Simulation summary

adsorbate-free Cu(111) surface, ordered monolayer of the phosphonic acid C12H27O3P (R-PO(OH)2 → RPO3* + H2, R = dodecyl), 5.21 molecules per nm², 2 per cell by rev-vdW-DF2 (remark: this kind of calculation missed its lab check; includes a rearrangement of the surface; without spin, though the layer may be magnetic) → monolayer thickness (from the uncoated surface's top atom to the molecules', not counting H) 16.9 Å